Computed values

With DFT (r2SCAN), we obtain for Ag₂V₂TiS₆ (110) in No. 12 (9.5 Å thick) (remark: doubtful: the cell, or its vacuum, may be too small for this result) a specific surface energy of 0.4 J m-2. With hybrid DFT (HSE06), we obtain for Pd substituting for Cu (14-fold site) in Cu17In2 in R-3m (1 in 34) a substitution energy of -0.9 eV. With DFT (r2SCAN), we obtain for an Ir atom occupying a Ru lattice site (IrRu) in CaRuBN in No. 129 (dopant: Ir, 25%) a N(E) within ~0.4 eV of EF of 0.424 states/eV per atom. With DFT-PBEsol, we obtain for V₂W₇ (101̄0) in No. 164 (15.2 Å thick) a work function Φ of 4.2 eV. With MACE-MPA-0 (machine-learned potential), we obtain for ZnIn₂SnN₄ in No. 25 a formation energy per atom of 0.1 eV/atom. Calculations on Ga₂SnBi₂ (101) in No. 139 (3.7 Å thick) with DFT-PBEsol yield a work function Φ of 4.4 eV. With DFT-PBEsol, we obtain for Y₄IrSi₇ in No. 63 (far configuration) (remark: doubtful: the cell, or its vacuum, may be too small for this result) a pair interaction energy (negative = attractive) of 0.818 eV. With DFT (LDA), we obtain for Sn substituting for Bi (next to 2 S and 4 Te) in a sheet of Bi2Sb4S4Te5 (1 in 4) (remark: doubtful) a net spin magnetization integrated over the cell of 0.000 Bohr magnetons and a largest atomic spin magnetic moment of 0.000 Bohr magnetons. Calculations on a Cr atom occupying a Sn lattice site (CrSn) (site 2 of 2) in Hf₃Sn₂S₅Se₅ in No. 156 (1/6 substitution) with rVV10 yield a substitution energy of -0.2 eV. Calculations on NdRh₂P₂ in No. 129 with WC yield a net magnetization of 0.6 Bohr magnetons per atom. With SOGGA, we obtain for Co₄NiCu (112̄0) in No. 156 (3.7 Å thick) a work function Φ of 4.5 eV. Calculations on an Au atom occupying a Se lattice site (AuSe) (site 2 of 2) in selenious anhydride in No. 26 (1/8 substitution) with r2SCAN+D3(BJ) yield a net spin magnetization integrated over the cell of 1 Bohr magnetons and a largest atomic spin magnetic moment of 0.355 Bohr magnetons.